Simulation summary

Within r2SCAN, cleavage on the (111) plane of AlRh in Pm-3m (complementary Al- and Rh-terminated surfaces, initial interplanar distance 0.86 Å at the cleavage plane) is found to have a density of broken bonds of 78.2 per nm² and a longitudinal elastic stiffness along the plane's normal of 379 GPa.
Within r2SCAN, cleavage on the (111) plane of TiAl in P4/mmm (L10 structure, cut between atomic planes 2.31 Å apart, with Ti and Al outermost on both sides) is found to have a density of broken bonds of 43.2 per nm² and a longitudinal elastic stiffness along the plane's normal of 264 GPa.
Within r2SCAN, cleavage on the (211) plane of BaF2 in Fm-3m (fluorite phase, cleavage across a 1.26 Å interlayer gap, exposing barium and fluorine on each face) is found to have a density of broken bonds of 34.0 per nm² and a longitudinal elastic stiffness along the plane's normal of 96 GPa.
Cleavage on the (311) plane of MgO in Fm-3m (complementary O- and Mg-terminated surfaces, initial interplanar distance 0.63 Å at the cleavage plane) was studied in r2SCAN, where its density of broken bonds equals 34.3 per nm² and its longitudinal elastic stiffness along the plane's normal equals 349 GPa.
Cleavage on the (111) plane of Al2Au in Fm-3m (fluorite lattice, both fracture surfaces ending in Al layers, originally 1.73 Å apart) was studied in r2SCAN, where its density of broken bonds equals 32.0 per nm² and its longitudinal elastic stiffness along the plane's normal equals 192 GPa.
Cleavage on the (111) plane of MoSi2 in I4/mmm (C11b-type structure, split across a 0.37 Å interlayer gap, exposing silicon on each face) was studied in r2SCAN, where its density of broken bonds equals 43.4 per nm² and its longitudinal elastic stiffness along the plane's normal equals 478 GPa.
Cleavage on the (110) plane of PbS in Fm-3m (cleaved between atomic layers 2.11 Å apart, each surface terminated by both Pb and S) was studied in r2SCAN, where its density of broken bonds equals 15.8 per nm² and its longitudinal elastic stiffness along the plane's normal equals 98 GPa.
Cleavage on the (100) plane of CNb in Fm-3m (cleaved between atomic layers 2.24 Å apart, each surface terminated by both Nb and C) was studied in r2SCAN, where its density of broken bonds equals 19.9 per nm² and its longitudinal elastic stiffness along the plane's normal equals 677 GPa.
Cleavage on the (100) plane of RuAl in Pm-3m (cut between atomic planes 1.49 Å apart, with Ru outermost on one side and Al on the other) was studied in r2SCAN, where its density of broken bonds equals 67.5 per nm² and its longitudinal elastic stiffness along the plane's normal equals 344 GPa.
Cleavage on the (10-10) plane of Ru in P63/mmc (bulk interplanar distance at the cut d = 1.56 Å) was studied in r2SCAN, where its density of broken bonds equals 52.1 per nm² and its longitudinal elastic stiffness along the plane's normal equals 603 GPa.
Within r2SCAN, cleavage on the (110) plane of HfN in Fm-3m (cleaved between atomic layers 1.60 Å apart, each surface terminated by both Hf and N) is found to have a density of broken bonds of 27.7 per nm² and a longitudinal elastic stiffness along the plane's normal of 512 GPa.
Cleavage on the (111) plane of Mo in Im-3m (bulk interplanar distance at the cut d = 0.91 Å) was studied in r2SCAN, where its density of broken bonds equals 69.8 per nm² and its longitudinal elastic stiffness along the plane's normal equals 405 GPa.